crystal, case, theory, remark, result
LaF3(0001), "reaction La(tfac)2* + F* + Htfac(g) → La(tfac)3* + HF(g) (tfac = trifluoroacetylacetonate) at a top La atom (originally bonded to 9 F), 1.33 nm² cell", rev-vdW-DF2//r2SCAN+rVV10, not checked against measurements; a state may be metastable, reaction energy of the ligand's uptake 0.62 eV
gaseous Ni(NH2)2, name: diamidonickel, G0W0@ωB97X-D3(BJ)//ωB97X-D3(BJ), not checked against measurements, "binding energy of occupied level 1 (counted from the highest, with levels of like energy grouped) 8.6 eV; binding energy of occupied level 2 (counted from the highest, with levels of like energy grouped) 8.7 eV; binding energy of occupied level 3 (counted from the highest, with levels of like energy grouped) 9.7 eV; binding energy of occupied level 4 (counted from the highest, with levels of like energy grouped) 9.7 eV; binding energy of occupied level 5 (counted from the highest, with levels of like energy grouped) 9.8 eV; binding energy of occupied level 6 (counted from the highest, with levels of like energy grouped) 10.3 eV"